{"compound": "Sc6Fe3Zn3B2C", "space_group": "C2/m", "method": "r2SCAN", "theoretical energy band gap [eV]": 0.00}
{"compound": "Cu5Al2Si", "space_group": "I4/mmm", "method": "TASK", "average DOS within approximately ±0.2 eV of the Fermi level [states/eV per atom]": 0.257}
{"compound": "rock-salt LaS", "space_group": "Fm-3m", "system": "neutral H interstitial, 32-atom cell, S-rich", "method": "PBEsol", "ΔEf [eV]": -0.08}
{"compound": "MnAu₂Sn₆ intermetallic", "space_group": "#71", "system": "(110) surface, 11.1-Å-thick slab", "method": "HSE06", "net spin moment [μB/atom]": 0.43}
{"compound": "ScAl₂B₆ (scandium aluminum boride)", "space_group": "#191", "system": "neutral v_B center, 54 atoms per supercell", "method": "r2SCAN+D3(BJ)", "average DOS within approximately ±0.4 eV of the Fermi level [states/eV per atom]": 0.179}
{"compound": "Ca₂Pd₂Cu₄P₅ (calcium palladium copper phosphide)", "space_group": "#139", "method": "PBEsol+DMFT", "highest long-lived on-site d-electron moment in the paramagnetic (PM) phase [μ_B]": 0.022, "maximum short-time (τ = 0) d-shell moment [μ_B]": 0.693}
{"compound": "TaPt intermetallic", "space_group": "#63", "system": "(110) surface, 10.8-Å-thick slab", "method": "MACE-MPA-0 (machine-learned potential)", "surface energy γ [J/m²]": 2.03}
{"compound": "Sc2RhZn", "space_group": "Fm-3m", "system": "neutral Sc-on-Zn antisite, 32-atom cell", "method": "r2SCAN+SOC", "average DOS within approximately ±0.4 eV of the Fermi level [states/eV per atom]": 0.670}
{"compound": "InScO₃ (indium scandium oxide)", "space_group": "#160", "system": "(112̄0) surface, 3.4-Å-thick slab", "method": "r2SCAN", "valence band maximum below the vacuum level [eV]": 5.93}
{"compound": "Co2Pd2Ni3", "space_group": "Imm2", "system": "(100) surface, 3.9 Å film", "method": "r2SCAN", "average DOS within approximately ±0.2 eV of the Fermi level [states/eV per atom]": 0.912, "electron spin polarization in an energy window around EF [%]": -64.78, "largest atomic spin magnetic moment [μ_B]": 2.232}
{"compound": "Ni₄AgS₈ (nickel silver sulfide)", "space_group": "#216", "system": "(001) surface, 4.8-Å-thick slab", "method": "PBEsol", "work function Φ [eV]": 5.63}
{"compound": "FrAu₃Se₂ (francium gold selenide)", "space_group": "#164", "system": "S_Se center, sublattice concentration 1/12", "method": "HLE17", "theoretical largest gap near EF [eV]": 3.190, "theoretical energy gap between occupied and unoccupied states [eV]": 3.190}
{"compound": "ZnAs₂ (zinc arsenide)", "space_group": "#33", "method": "B1WC", "absorption edge at α = 10 μm⁻¹ [eV]": 2.335, "R(589 nm) [%]": 34.56, "refractive index n (λ = 589 nm)": 3.853, "k at 589 nm": 0.033, "refractive index n (λ = 193 nm)": 1.850, "k at 193 nm": 2.710}
{"compound": "CGeSi₆", "space_group": "#160", "system": "(112̄0) surface, 3.7-Å-thick slab", "method": "MS-PBEl", "valence band maximum below the vacuum level [eV]": 5.04}
{"compound": "Rh₂Pt₃ intermetallic", "space_group": "#139", "system": "(110) surface, 7.7-Å-thick slab", "method": "r2SCAN+SOC", "average DOS within approximately ±0.2 eV of the Fermi level [states/eV per atom]": 1.516}
{"compound": "CaLa₂Si₂ (calcium lanthanum silicide)", "space_group": "#127", "method": "r2SCAN+SOC", "average DOS within approximately ±0.4 eV of the Fermi level [states/eV per atom]": 0.444}
{"compound": "Cu2MnZrS4", "space_group": "Fmm2", "system": "neutral Cu vacancy, 32-atom cell", "method": "PBEsol", "average outward displacement of the defect's nearest neighbors [Å]": -0.020, "maximum host-atom displacement Δr_max [Å]": 0.106}
{"compound": "TaW₂MoS₈ (tantalum tungsten molybdenum sulfide)", "space_group": "#8", "system": "As_S center (site 1 of 8), sublattice concentration 1/32", "method": "r2SCAN+D3(BJ)", "unit-cell edge length a [Å]": 25.04, "lattice parameter b [Å]": 3.220, "lattice constant c [Å]": 5.578, "average of the 3 shortest interatomic distances from the doping site [Å]": 2.538, "volume change per atom [%]": 0.046}
{"compound": "β-Cl₃Tc", "system": "sheet, 2 ML", "method": "TASK", "work function Φ [eV]": 5.48}
{"compound": "Hf₂N₂Se", "space_group": "#71", "system": "(010) surface, 12.3-Å-thick slab", "method": "HISS", "CBM depth below vacuum [eV]": 2.52}
{"compound": "ordered ScSBr₀.₅I₀.₅", "space_group": "#25", "system": "sheet, 2 ML", "method": "TASK", "remark": "doubtful", "CBM depth below vacuum [eV]": 3.99}
{"compound": "perovskite CrInO₃", "system": "(001) surface, 7.7-Å-thick slab", "method": "HSE06", "remark": "not the ground state", "theoretical energy band gap [eV]": 2.33}
{"compound": "chalcopyrite BeGeN₂", "method": "PET-OMAD-S (machine-learned potential)", "lowest zone-centre optic mode frequency (negative when imaginary) [cm⁻¹]": 253.1}
{"compound": "ordered NiBr₁.₅Cl₀.₅", "space_group": "#1", "method": "rVV10", "E_mix (ref. NiCl₂ and NiBr₂, both P21/c) [meV per atom]": 2.039}
{"compound": "PdRh₂Se₄ (palladium rhodium selenide)", "space_group": "#227", "system": "Ru_Rh center, x_Ru = 25%", "method": "r2SCAN", "unit-cell edge length a [Å]": 10.39, "average of the 6 shortest interatomic distances from the doping site [Å]": 2.477, "volume change per atom [%]": -0.145}
{"compound": "ScHfRuCo intermetallic", "space_group": "#216", "system": "(110) surface, 8.9-Å-thick slab", "method": "r2SCAN+rVV10", "surface energy γ [J/m²]": 2.51}
{"compound": "Pt3Ni2Au", "space_group": "P4/mmm", "system": "(110) surface, 7.7 Å film", "method": "PBEsol", "mean NN distance [Å]": 2.580, "separation of the film's two opposite outermost atomic planes [Å]": 6.157, "shortest interatomic distance d_min [Å]": 2.512}
{"compound": "Hf4In2BN", "space_group": "P-3m1", "system": "(10-10) surface, 8.6 Å film", "method": "r2SCAN", "average DOS within approximately ±0.2 eV of the Fermi level [states/eV per atom]": 0.541}
{"compound": "Cs₂I₄Te", "space_group": "#139", "method": "HSE06", "theoretical energy band gap [eV]": 2.46}
{"compound": "AgCu2", "space_group": "P3112", "system": "(0001) surface, 13.0 Å film", "method": "PBEsol", "surface energy γ [J/m²]": 1.29}
{"compound": "Sc₂Zr₃N₄ (scandium zirconium nitride)", "space_group": "#164", "system": "(101̄0) surface, 5.6-Å-thick slab", "method": "PBEsol", "surface energy γ [J/m²]": 2.70}
{"compound": "SrMgLaIn intermetallic", "space_group": "#216", "system": "(110) surface, 5.6-Å-thick slab", "method": "r2SCAN+rVV10", "average DOS within approximately ±0.2 eV of the Fermi level [states/eV per atom]": 0.926}